DFT results

Within DFT-HSE06, B in an interstitial position (B_i) in rutile titanium(IV) oxide (remark: a lower state may be missing; this method missed its lab check on levels) is found to have a zero phonon line (hole capture at charge +2) of 3.18 eV, a relaxation energy (hole capture at charge +2) of 0.99 eV, a mean phonon energy (hole capture at charge +2) of 83 meV, a lower bound on the Huang Rhys factor (hole capture at charge +2) of 11.9, a classical barrier to nonradiative capture (hole capture at charge +2) of 1.21 eV and an emission peak if radiative (hole capture at charge +2) of 2.19 eV.

Within DD-RSH-CAM, Pd on C's site in 4H-SiC (space group P63mc) (on the 2b site with 4 Si neighbours at a mean 1.88 Å) is found to have a zero phonon line (hole capture at charge +1) of 1.83 eV, a relaxation energy (hole capture at charge +1) of 0.51 eV, a mean phonon energy (hole capture at charge +1) of 63 meV, a classical barrier to nonradiative capture (hole capture at charge +1) of 0.86 eV, an emission peak if radiative (hole capture at charge +1) of 1.32 eV and an emission width at 300 K (hole capture at charge +1) of 0.46 eV.

Within DFT-HSE06, a Ru substitutional on Mo (RuMo) in hexagonal molybdenum(IV) telluride is found to have a zero phonon line (electron capture at charge +1) of 0.80 eV, a relaxation energy (electron capture at charge +1) of 0.10 eV, a mean phonon energy (electron capture at charge +1) of 20 meV, a lower bound on the Huang Rhys factor (electron capture at charge +1) of 5.2, a classical barrier to nonradiative capture (electron capture at charge +1) of 1.17 eV and an emission peak if radiative (electron capture at charge +1) of 0.70 eV.

Cr in an interstitial position (Cr_i) in wurtzite cadmium monosulfide was studied in DFT-HSE06 (remark: a lower state may be missing; this method missed its lab check on levels), where its zero phonon line (hole capture at charge +1) equals 1.23 eV, its relaxation energy (hole capture at charge +1) equals 0.83 eV, its mean phonon energy (hole capture at charge +1) equals 22 meV, its lower bound on the Huang Rhys factor (hole capture at charge +1) equals 38.3 and its classical barrier to nonradiative capture (hole capture at charge +1) equals 0.05 eV.

Within DD-RSH-CAM, a Pd substitutional on Al (PdAl) in alpha-aluminum(III) oxide (space group R-3c, rhombohedral) is found to have a zero phonon line (electron capture at charge 0) of 5.67 eV, a relaxation energy (electron capture at charge 0) of 1.62 eV, a mean phonon energy (electron capture at charge 0) of 92 meV, a lower bound on the Huang Rhys factor (electron capture at charge 0) of 17.7, a classical barrier to nonradiative capture (electron capture at charge 0) of 2.52 eV and an emission peak if radiative (electron capture at charge 0) of 4.05 eV.

Within DFT-HSE06, Ti in an interstitial position (Ti_i) in α-trisilicon tetranitride (remark: a lower state may be missing; this method missed its lab check on levels) is found to have a zero phonon line (hole capture at charge +1) of 3.70 eV, a relaxation energy (hole capture at charge +1) of 0.62 eV, a mean phonon energy (hole capture at charge +1) of 87 meV, a lower bound on the Huang Rhys factor (hole capture at charge +1) of 7.2, a classical barrier to nonradiative capture (hole capture at charge +1) of 3.82 eV and an emission peak if radiative (hole capture at charge +1) of 3.08 eV.

Within r²SCAN with HSE06 band edges, interstitial Cu in α-AlF3 (space group R-3c) (remark: a lower state may be missing; an unsure finite-size correction) is found to have a zero phonon line (electron capture at charge +2) of 7.65 eV, a relaxation energy (electron capture at charge +2) of 1.91 eV, a mean phonon energy (electron capture at charge +2) of 60 meV, a lower bound on the Huang Rhys factor (electron capture at charge +2) of 31.7, a classical barrier to nonradiative capture (electron capture at charge +2) of 4.31 eV and an emission width at 300 K (electron capture at charge +2) of 0.88 eV.

A Pb substitutional on Ga (PbGa) in α-gallium sesquioxide (space group R-3c, rhombohedral) was studied in r²SCAN with HSE06 band edges (remark: a charge may not be stable; this method missed its lab check on levels), where its zero phonon line (hole capture at charge 0) equals 3.58 eV, its relaxation energy (hole capture at charge 0) equals 1.18 eV, its mean phonon energy (hole capture at charge 0) equals 63 meV, its lower bound on the Huang Rhys factor (hole capture at charge 0) equals 18.5, its classical barrier to nonradiative capture (hole capture at charge 0) equals 1.23 eV and its emission width at 300 K (hole capture at charge 0) equals 0.70 eV.

Within r²SCAN with HSE06 band edges, P in an interstitial position (P_i) in tetragonal perovskite barium metatitanate (remark: the perfect host is probably unstable at 0 K; a lower state may be missing) is found to have a zero phonon line (electron capture at charge +4) of 1.98 eV and a relaxation energy (electron capture at charge +4) of 2.03 eV.

An O substitutional on P (OP) in zinc-blende boron monophosphide was studied in DD-RSH-CAM (remark: this method missed its lab check on levels), where its zero phonon line (electron capture at charge +1) equals 1.19 eV, its relaxation energy (electron capture at charge +1) equals 0.15 eV, its mean phonon energy (electron capture at charge +1) equals 68 meV, its lower bound on the Huang Rhys factor (electron capture at charge +1) equals 2.2, its classical barrier to nonradiative capture (electron capture at charge +1) equals 1.79 eV and its emission peak if radiative (electron capture at charge +1) equals 1.04 eV.

Ba on Y's site in cubic Y2O3 (space group Ia-3) (on the 8a site with 6 O neighbours at a mean 2.28 Å) was studied in r²SCAN with HSE06 band edges + a polaron self-interaction correction (remark: this method missed its lab check on levels), where its zero phonon line (electron capture at charge 0) equals 4.52 eV, its relaxation energy (electron capture at charge 0) equals 1.14 eV, its mean phonon energy (electron capture at charge 0) equals 51 meV, its lower bound on the Huang Rhys factor (electron capture at charge 0) equals 22.2, its classical barrier to nonradiative capture (electron capture at charge 0) equals 2.52 eV and its emission width at 300 K (electron capture at charge 0) equals 0.65 eV.

Cr in an interstitial position (Cr_i) in ordered PbZr0.5Ti0.5O3 (space group R3m, rhombohedral) was studied in DD-RSH-CAM (remark: a lower state may be missing; this method missed its lab check on levels), where its zero phonon line (hole capture at charge +2) equals 2.25 eV, its relaxation energy (hole capture at charge +2) equals 0.72 eV, its mean phonon energy (hole capture at charge +2) equals 59 meV, its classical barrier to nonradiative capture (hole capture at charge +2) equals 0.82 eV, its emission peak if radiative (hole capture at charge +2) equals 1.54 eV and its emission width at 300 K (hole capture at charge +2) equals 0.54 eV.